Simulation summary

Calculations on cubic Li4Ga3Si3O12Cl (No. 218) with r2SCAN+rVV10 yield a static dielectric constant of 5.3. Calculations on monoclinic Zn2BeH2F4 (No. 5) with r2SCAN yield a magnetic moment of 0.00 μB per atom. With AMSET (r2SCAN's bands fitted to HSE06's, with spin-orbit coupling), we obtain for ZnBe4Se5 (Imm2) (temperature: 300, bands: hse06, carriers: holes, doping: 19) a mobility of holes at 300 K by AMSET of 106 cm²/(V s), a mobility of holes at 300 K by AMSET along the second-best axis of 74 cm²/(V s), a share of polar phonons in the pure crystal's scattering of holes at 300 K of 88 %, a rate at which polar phonons scatter holes in the pure crystal at 300 K of 27.4 per ps, a mobility with 10¹⁹ holes per cm³ at 300 K by AMSET of 54 cm²/(V s) and a conductivity with 10¹⁹ holes per cm³ at 300 K by AMSET of 87 S/cm. Calculations on monoclinic Na3In(PO4)2 (No. 14) with the static χ⁽²⁾, static, by perturbation theory yield a largest static d for like polarisations of 0.00 pm/V and a powder-averaged static d of 0.00 pm/V. With PBEsol, from the optical spectrum, we obtain for ZrNb3Al2C2 (P3m1) (wavelength: 450, thickness: 10) a plasma energy of the free electrons of 3.54 eV. With phonons alone in r2SCAN, at 300 K, we obtain for HfBCl (P-3m1) a mean free path of electrons at 300 K in r2SCAN of 10.8 nm. Calculations on chalcopyrite-type LiPN2 with at 0 K, r2SCAN yield a largest clamped Pockels coefficient r of 0.81 pm/V, a clamped n³r over the permittivity along the field in the best direction of 0.81 pm/V and a largest clamped n³r of 6.5 pm/V. Calculations on trigonal Al(TeO3)F (No. 143) with r2SCAN yield a formation energy of -2.25 eV per atom. With r2SCAN, we obtain for trigonal CdTi(BO3)2 (No. 149) a magnetic moment of 0.00 μB per atom. Calculations on tetragonal tantalum disilicide (No. 139) with PBE yield a magnetic moment of 0.00 μB per atom. With PBEsol, we obtain for cubic RaSr3 (No. 221) a volume of 55.6 Å³ per atom. Calculations on tetragonal ZrSnTe (No. 129) with r2SCAN+rVV10 yield a density of 7.68 g/cm³, an energy above competing phases of -51 meV/atom, a cohesive energy of 4.77 eV/atom and a states at Fermi level of 0.20 per eV per atom. Measurements on it find a density of 7.826 g/cm³ (tetragonal, calculated from X-ray cell). Calculations on tetragonal K2LaClF4 (No. 123) with r2SCAN+rVV10, at 300 K with vibrations yield a volume at 300 K with vibrations by r2SCAN of 19.77 Å³ per atom. Calculations on tetragonal beryllium molybdate (No. 82) with r2SCAN yield a magnetic moment of 0.00 μB per atom. With r2SCAN+rVV10, we obtain for Ca2In (Pnma) a share of sunlight that a flat surface absorbs of 42 %, a plasmonic quality −ε1/ε2 at 300 nm of 0.14 and a ratio of the second-greatest to the greatest of the three principal plasma energies of 0.90. With r2SCAN, we obtain for CuPd3O3 (Pm-3m) a formation energy of -0.24 eV per atom.